Computed values

Task: estimate the BEEF-vdW result for Ge₃SeTe₂ [Pmmn, No. 59] (uniaxial strain ε = +1.2% along [100]).
Answer: strain energy Es 0.751 meV per atom and axial stress under uniaxial loading (tensile positive) 0.770 GPa

Q: What does GFN1-xTB (tight binding) give for Ga₄Al₄As₆BiSb [Pm, No. 6]?
A: The cell volume per atom is 25.0 Å³/atom.